DFT results

## SrGe2 (112) surface in I41/amd
r2SCAN results
work function φ: 3.57 eV